Computed values

formula, symmetry, theory, result
AsRhV, P-62m, DFT (r2SCAN), shortest Rh–As distance 2.40 Å; shortest V–As distance 2.61 Å
RuSi3Th, I4mm, DFT (r2SCAN), B0 137 GPa
Ca3MnO4, Pmmm, r2SCAN+U, cell volume per atom 13.0 Å3/atom
AsP2Sn3, I4/mmm, DFT (r2SCAN), principal component of the electric field gradient at the arsenic site -0.72 ×10²¹ V/m²; As-site field-gradient asymmetry parameter 0.00; magnitude of the As quadrupole coupling constant 5.44 MHz; highest NQR transition frequency for As 2.72 MHz; principal component of the electric field gradient at the phosphorus site 0.12 ×10²¹ V/m²; P-site field-gradient asymmetry parameter 0.00
Ag2GeSbTe4, P2/m, r2SCAN+rVV10, shortest Ag–Te distance 2.92 Å; shortest Ge–Te distance 2.96 Å; shortest Sb–Te distance 3.03 Å
Cl6CoHgK, C2, r2SCAN+U+rVV10, hole effective mass at 2 degrees from the crystallographic a direction 2.6 m_e; effective mass of holes in the b direction 17 m_e; m* of holes at 2° from the normal to (001) 22 m_e
CaO10P2V2, Fdd2, r2SCAN+U, "hydrostatic pressure coefficient of the energy gap -14.7 meV/GPa; calculated dE_g/d ln V 1.78 eV; calculated logarithmic volume derivative of the minimum direct bandgap 2.22 eV; volume dependence of the magnetic moment, ∂ln m/∂ln V 0.32; K 121 GPa"
C10H4N2S2, P-1, r2SCAN+rVV10, electron effective mass at 11° from the normal to the ac plane 1.4 m_e; me* (10° from [100]) 3.6 m_e; electron mass 10° off the c-axis 12 m_e
GeLi2O4Rb2, P-1, DFT (r2SCAN), elastic modulus c44 27.8 GPa; elastic modulus c55 26.0 GPa; elastic modulus c66 19.5 GPa; elastic modulus c14 -3.8 GPa; elastic modulus c15 5.3 GPa; elastic modulus c16 -2.7 GPa
CrLiO4Rb, P63, DFT (r2SCAN), me* (∥ ab) 36 m_e; electron effective mass along c 3.4 m_e
lithium nitride, P6/mmm, DFT (r2SCAN), me* 0.36 m_e
Rb3KTc2O8, P-3m1, DFT (r2SCAN), cell volume per atom 19.7 Å3/atom